Crystal & Case & Functional & Remark & Result \\
\hline
Ru(0001)-(2×2) with 0.25 ML of O in hcp sites & N atom (bonded to 2 C and Ti, and to Ru of the surface; one of 2 alike) of intact adsorbed Ti(NMe2)4, surface concentration Γ = 0.99 nm⁻² & RPBE ΔSCF on r²SCAN+rVV10 geometries & its lab check passed, but had no case like this & binding energy of the N 1s photoemission line (zero at the Fermi level, calibrated using one measured line) 398.07 eV \\
amorphous Si₃N₄ surface with 4.3 NH₂ and 4.3 NH groups per nm² & surface N atom (bonded to H and Si, and to Si of the adsorbate; 0.3 Å below the adsorbate-free surface's top heavy atom) beside reacted SiHMe3 (split into C3H9Si (on N) and H (on Si)), surface concentration Γ = 0.86 nm⁻² & HSE06 ΔSCF on r²SCAN+rVV10 geometries & its lab check passed, but had no case like this; one small patch, and a learned potential made the glass; the surface is metastable, as it has a lower form; other products may be lower & N 1s core-level binding energy (CLBE, from the surface's pre-adsorption vacuum level, aligned to one measured peak) 401.48 eV; N 1s core-level shift with respect to the substrate line 0.40 eV \\
(0001) surface of α-quartz (SiO₂) with 9.7 geminal silanol groups per nm² & N atom (in NH; bonded to H, and to O and Si of the surface) of reacted NH (turned into H2NO (with OH from the slab, on Si)), surface concentration Γ = 0.70 nm⁻² & HSE06 ΔSCF on r²SCAN+rVV10 geometries & its lab check passed, but had no case like this; other products may be lower & N 1s core-level binding energy (CLBE, from the surface's pre-adsorption vacuum level, aligned to one measured peak) 405.81 eV \\